When Sc2SeTe2 (space group R-3m, No. 166) is calculated with optB88-vdW, the energy of formation is -1.50 eV per atom.
When Au3PSe4 (space group Pmn21) is calculated with HSE, the energy of formation is -0.01 eV per atom.
When ZrNbO4 (space group R-3m, No. 166) is calculated with GGA-PBEsol, the energy of formation is -2.95 eV per atom.
We ran LDA on WVRe2Te8 (space group Imm2, No. 44) (remark: doubtful: it includes the strain energy of another functional's geometry) and found that its energy of formation is 0.10 eV per atom.